DFT results

Compound & Case & Functional & Remark & Ground-state Bader charge of Mo [e] & Final-state Bader charge of Mo, including the core-hole charge [e] \\
\hline
clean Mo(110) surface & surface Mo atom (bonded to 10 Mo, and to O and Cu of the adsorbate; 0.1 Å above the adsorbate-free surface's top heavy atom) beside the adsorbed product of the step Cu(acac)2 → Cu(acac)* + acac*, surface coverage 0.89 nm⁻² & r2SCAN on r2SCAN+rVV10 geometries & the product may have lower forms & 0.36 & -0.10 \\